Simulation summary

Q: What does r2SCAN meta-GGA give for LaRh2Al9 (I41/amd)?
A: The La 5d PDOS per atom integrated over occupied states is 2.4, the occupied La 5d band center relative to the Fermi level is -2.66 eV, the La 4f PDOS per atom integrated over occupied states is 0.2, the occupied La 4f band center relative to the Fermi level is -1.50 eV, the Rh 4d PDOS per atom integrated over occupied states is 8.5 and the occupied Rh 4d band center relative to the Fermi level is -3.52 eV.

Task: estimate the r2SCAN meta-GGA result for tetragonal Y$_2$Ni$_4$IrGe$_3$ (P$\bar{4}$m2, No. 115).
Answer: Y 4d PDOS per atom integrated over occupied states 2.1, occupied Y 4d band center relative to the Fermi level -2.81 eV, Ni 3d PDOS per atom integrated over occupied states 8.9, occupied Ni 3d band center relative to the Fermi level -2.19 eV, Ir 5d PDOS per atom integrated over occupied states 8.1 and occupied Ir 5d band center relative to the Fermi level -3.05 eV

Q: What does r2SCAN meta-GGA give for tetragonal Sc$_2$PtCu$_2$AuAl$_2$ (P$\bar{4}$m2, No. 115)?
A: The Au 5d PDOS per atom integrated over occupied states is 9.5, the occupied Au 5d band center relative to the Fermi level is -5.67 eV, the Al 3p PDOS per atom integrated over occupied states is 2.7 and the occupied Al 3p band center relative to the Fermi level is -3.37 eV.

Task: estimate the r2SCAN meta-GGA result for V2WRu (Fm-3m).
Answer: V 3d PDOS per atom integrated over occupied states 3.8, occupied V 3d band center relative to the Fermi level -2.47 eV, W 5d PDOS per atom integrated over occupied states 5.1, occupied W 5d band center relative to the Fermi level -2.65 eV, Ru 4d PDOS per atom integrated over occupied states 7.2 and occupied Ru 4d band center relative to the Fermi level -3.45 eV

Q: What does r2SCAN+U give for Ba4ScPu3O12 (C2/m)?
A: The Ba 5p PDOS per atom integrated over occupied states is 5.9, the DOS-weighted average of E − E$_{VBM}$ over occupied Ba 5p states is -12.02 eV, the Sc 3d PDOS per atom integrated over occupied states is 1.2, the DOS-weighted average of E − E$_{VBM}$ over occupied Sc 3d states is -2.90 eV, the Pu 6d PDOS per atom integrated over occupied states is 1.5 and the DOS-weighted average of E − E$_{VBM}$ over occupied Pu 6d states is -3.69 eV.

Task: estimate the r2SCAN+U result for monoclinic SrFe$_2$(PO$_4$)$_2$·2H$_2$O (C2/m, No. 12).
Answer: Fe 3d PDOS per atom integrated over occupied states 6.2, DOS-weighted average of E − E$_{VBM}$ over occupied Fe 3d states -3.17 eV, H 1s PDOS per atom integrated over occupied states 0.4, DOS-weighted average of E − E$_{VBM}$ over occupied H 1s states -9.28 eV, P 3p PDOS per atom integrated over occupied states 1.0 and DOS-weighted average of E − E$_{VBM}$ over occupied P 3p states -6.46 eV

Task: estimate the r2SCAN+U result for perovskite GdCrO$_3$.
Answer: O 2p PDOS per atom integrated over occupied states 5.0 and DOS-weighted average of E − E$_{VBM}$ over occupied O 2p states -3.25 eV

Task: estimate the r2SCAN+rVV10 result for cubic K$_2$LiEuCl$_6$ (Fm$\bar{3}$m, No. 225).
Answer: K 3p PDOS per atom integrated over occupied states 6.0, DOS-weighted average of E − E$_{VBM}$ over occupied K 3p states -11.97 eV, Eu 5d PDOS per atom integrated over occupied states 1.9, Eu 4f PDOS per atom integrated over occupied states 6.3, DOS-weighted average of E − E$_{VBM}$ over occupied Eu 4f states -0.99 eV and Cl 3p PDOS per atom integrated over occupied states 5.6